First-principles data

H-terminated Si0.5Ge0.5(100)-(2×1) (one H per dimer atom) after addition of 3.3 HCl per nm², recoil ejection of GeH2 from the surface, entire GeH2 fragment knocked perpendicularly away from the surface, initially held by 2 Ge–Ge bonds with its Ge atom 3.37 Å lower than the highest atom, lateral cell area 1.22 nm², 0 K; r2SCAN meta-GGA (remark: not checked against measurements); neutral GeH2 removal energy at frozen geometry: 4.26 eV
(100) surface of TiN, initially bare, with 1.4 oxygen atoms added per square nanometer, recoil ejection of O from the surface, O recoil perpendicular to and away from the surface, outermost site, 1 O–Ti surface bond, cell area 0.71 nm², 0 K; r2SCAN+rVV10 on r2SCAN geometries (remark: not checked against measurements; may be of another electronic state than r2SCAN's); energy cost of removing a neutral oxygen atom with all atomic positions fixed: 7.70 eV
Si(111), with one H on each top Si atom, then modified (H replaced by F: 7.8 per nm²), recoil ejection of F from the surface, kick along the outward normal to the F atom, which has 1 F-Si bond to the surface and is outermost, 1.15 nm² cell at 0 K; HSE06 on r2SCAN geometries (remark: the same calculation in r2SCAN missed its lab check on differences between elements' cohesive energies); energy cost of removing a neutral fluorine atom with all atomic positions fixed: 5.61 eV
amorphous Si3N4 bearing fluorine and NH in a rearranged geometry, recoil ejection of SiF from the surface, SiF with 3 Si-N bonds to the surface given a translational kick straight out along the normal, its Si starting 1.49 Å under the highest atom, in a 1.16 nm² cell at 0 K; HSE06 on r2SCAN geometries (remark: not checked against measurements; a learned potential made the glass); neutral SiF removal energy at frozen geometry: 12.41 eV
fluorinated α-Al2O3(0001), with 15.3 bridging F per nm², recoil ejection of F from the surface, kick along the outward normal to the F atom, which has 2 F-Al bonds to the surface and is outermost, 1.37 nm² cell at 0 K; PBEsol on r2SCAN geometries (remark: not checked against measurements); energy cost of removing a neutral fluorine atom with all atomic positions fixed: 7.97 eV
initially bare Cu(111), then modified (added F: 1.5 per nm²), recoil ejection of CuF from the surface, kick along the outward normal to the group CuF as a whole with ligands that it shared with its neighbours, which has 9 Cu-Cu and 2 F-Cu bonds to the surface and whose Cu lies 1.40 Å below the highest atom, 0.66 nm² cell at 0 K; r2SCAN meta-GGA (remark: this method missed its lab check on differences between elements' cohesive energies); neutral CuF removal energy at frozen geometry: 5.22 eV
monolayer of MoS2, then modified (S replaced by O: 2.9 per nm²), recoil ejection of MoO from the surface, kick along the outward normal to the group MoO as a whole with ligands that it shared with its neighbours, which has 4 Mo-S, 1 Mo-O and 2 O-Mo bonds to the surface and whose Mo lies 1.66 Å below the highest atom, 1.40 nm² cell at 0 K; r2SCAN+rVV10 on r2SCAN geometries (remark: not checked against measurements); neutral MoO removal energy at frozen geometry: 15.82 eV
fluorinated m-ZrO2(-111) slab with F coverage of 18.0 nm⁻², recoil ejection of O from the surface, oxygen at a depth of 1.89 Å from the slab's highest atom, attached through 3 O–Zr bonds, recoiling perpendicularly outward, 0 K, 1.33 nm² cell; RPBE on r2SCAN geometries (remark: not checked against measurements); energy cost of removing a neutral oxygen atom with all atomic positions fixed: 8.74 eV
α-cristobalite SiO2(101) with 4.9 Si-H per nm², recoil ejection of H from the surface, H recoil perpendicular to and away from the surface, outermost site, 1 H–Si surface bond, cell area 1.63 nm², 0 K; PBEsol on r2SCAN geometries (remark: not checked against measurements); energy cost of removing a neutral hydrogen atom with all atomic positions fixed: 4.29 eV
bare cubic TaN(100), recoil ejection of N from the surface, outermost N atom with 5 N-Ta bonds to the surface, recoil along the outward surface normal, 0.77 nm² cell, 0 K; PBEsol on r2SCAN geometries (remark: not checked against measurements); energy cost of removing a neutral nitrogen atom with all atomic positions fixed: 8.16 eV
Cl-modified W(110) (4.7 Cl nm⁻² added to the bare surface), recoil ejection of Cl from the surface, outermost Cl atom with 3 Cl-W bonds to the surface, recoil along the outward surface normal, 0.85 nm² cell, 0 K; PBEsol on r2SCAN geometries (remark: the same calculation in r2SCAN missed its lab check on differences between elements' cohesive energies); energy cost of removing a neutral chlorine atom with all atomic positions fixed: 4.59 eV
H-modified Mo(110) (4.8 H nm⁻² added to the bare surface), recoil ejection of H from the surface, outermost H atom with 3 H-Mo bonds to the surface, recoil along the outward surface normal, 0.84 nm² cell, 0 K; PBEsol on r2SCAN geometries (remark: the same calculation in r2SCAN missed its lab check on differences between elements' cohesive energies); energy cost of removing a neutral hydrogen atom with all atomic positions fixed: 3.23 eV
bare monoclinic HfO2(-111) slab, recoil ejection of Hf from the surface, hafnium at a depth of 0.91 Å from the slab's highest atom, attached through 6 Hf–O bonds, recoiling perpendicularly outward, 0 K, 1.31 nm² cell; HSE06 on r2SCAN geometries (remark: not checked against measurements); energy cost of removing a neutral hafnium atom with all atomic positions fixed: 24.69 eV
rearranged form of amorphous InGaZnO4 with OH, recoil ejection of OH from the surface, 1.16 nm² cell, 0 K, initial velocity along the outward normal given to the whole OH unit, which is anchored by 1 O-Ga bond and whose O sits 1.33 Å below the top atom; r2SCAN+rVV10 on r2SCAN geometries (remark: not checked against measurements; a learned potential made the glass); neutral OH removal energy at frozen geometry: 4.66 eV
chlorine-terminated germanium (100) in the 2×1 reconstruction (one Cl at each end of every dimer), recoil ejection of Cl from the surface, Cl recoil perpendicular to and away from the surface, outermost site, 1 Cl–Ge surface bond, cell area 1.28 nm², 0 K; PBEsol on r2SCAN geometries (remark: the same calculation in r2SCAN missed its lab check on differences between elements' cohesive energies); energy cost of removing a neutral chlorine atom with all atomic positions fixed: 3.77 eV